First-principles data

With RPBE, we obtain for the (102) surface plane of magnesium gallium tin arsenide (MgGa2SnAs4) (No. 121) (remark: on (102), N next to Ga, H to As) a dissociative adsorption barrier of gas-phase NH3 (RPBE) of 0.32 eV, a DFT-RPBE NH3 dissociation barrier relative to the adsorbed molecule of 1.20 eV, a DFT-RPBE transition state energy for dissociative chemisorption of NH3 of 0.325 eV and a RPBE energy of NH3 fragments coadsorbed on neighboring sites of 0.15 eV. Calculations on the (001) surface plane of titanium vanadium nitride (TiV2N) (No. 129) with RPBE (remark: on (001), N next to Ti, H to N and Ti) yield a dissociative adsorption barrier of gas-phase NH3 (RPBE) of 0.61 eV, a DFT-RPBE NH3 dissociation barrier relative to the adsorbed molecule of 0.96 eV and a DFT-RPBE transition state energy for dissociative chemisorption of NH3 of 0.608 eV. Calculations on the (010) surface plane of neodymium cobalt carbide (NdCoC2) (No. 9) with RPBE (remark: on (010), nearest to Co) yield a dissociative adsorption barrier of gas-phase NH3 (RPBE) of 0.12 eV, a DFT-RPBE NH3 dissociation barrier relative to the adsorbed molecule of 0.65 eV, a DFT-RPBE transition state energy for dissociative chemisorption of NH3 of 0.12 eV and a RPBE energy of NH3 fragments coadsorbed on neighboring sites of -0.62 eV. Calculations on the (111) surface plane of Gd3Hg5 intermetallic (No. 63) with RPBE (remark: on (111), N next to Gd, H to Gd and Hg) yield a dissociative adsorption barrier of gas-phase NH3 (RPBE) of 0.32 eV, a DFT-RPBE NH3 dissociation barrier relative to the adsorbed molecule of 1.08 eV and a DFT-RPBE transition state energy for dissociative chemisorption of NH3 of 0.32 eV.